SiCl4 adsorbed on Si-terminated NiSi2(111) precovered with 2.6 Me-amd per nm² (1.54 nm² cell, Me-amd: N,N'-dimethylacetamidinate) was studied in optB88-vdW//rev-vdW-DF2 (remark: the same calculation in rev-vdW-DF2 missed its lab check on clean surfaces), where its adsorption energy (negative if bound) equals -0.62 eV. Co_6 on clean MgO(100) (lowest form found, unreacted with the surface) was studied in r²SCAN+rVV10 (remark: this method missed its lab check), where its binding energy per atom against isolated adatoms (positive if bound) equals 1.32 eV, its energy to detach one atom as an isolated adatom equals 1.77 eV, its binding energy per atom against free atoms (positive if bound) equals 2.92 eV, its energy to split into adsorbed clusters of 4 and 2 atoms equals 2.87 eV and its energy to split into adsorbed clusters of 3 and 3 atoms equals 3.36 eV. Ti(N(CH3)2)3Cp adsorbed on Si-terminated C54-TiSi2(111) was studied in r²SCAN+rVV10//rev-vdW-DF2 (remark: the same calculation in rev-vdW-DF2 missed its lab check on binding energies), where its harmonic free energy of adsorption at 10 Pa (200 °C) equals 0.31 eV, its harmonic free energy of adsorption at 10 Pa (300 °C) equals 0.64 eV and its harmonic free energy of adsorption at 10 Pa (400 °C) equals 0.96 eV. Within r2SCAN, polar orthorhombic (Pca21) HfO₂ with Sc on 3.12% of the cation sites and Ta on 3.12% of the cation sites (stress-free, one quasi-random Hf30ScTaO64 cell, single domain, axis 1 the long one and 3 along the polarization as counted from fluorite) (remark: not checked against measurements) is found to have a piezoelectric constant e33 of -1.27 C/m², a piezoelectric constant e31 of -1.92 C/m², a piezoelectric constant e32 of -1.48 C/m², a piezoelectric constant e15 of -0.31 C/m² and a piezoelectric constant e24 of 0.63 C/m².